Simulation summary

formula & symmetry & case & functional & result \\
\hline
Mo & Im-3m & solute Pt on the (110) surface, unreconstructed, with the step along [1-11], on the vicinal (5 4 -1) surface with terraces 11.5 Å wide, one Pt per 8.1 Å of step, with Pt in place of a step-edge Mo atom & GGA-PBEsol & vertical distance above the unrelaxed step edge -0.18 Å; lateral distance from the unrelaxed step edge (positive towards the lower terrace) -0.13 Å; nearest Pt–Mo separation 2.58 Å \\
Cu & Fm$\bar{3}$m, cubic & Co solute atom at the (111) surface, Co adatom attached to the close-packed B-type step (triangular microfacet) of unreconstructed vicinal (332), terrace width 11.7 Å, one Co per 7.6 Å of step & GGA-PBEsol & vertical distance above the unrelaxed step edge -0.24 Å; lateral distance from the unrelaxed step edge (positive towards the lower terrace) 2.02 Å; nearest Co–Cu separation 2.32 Å \\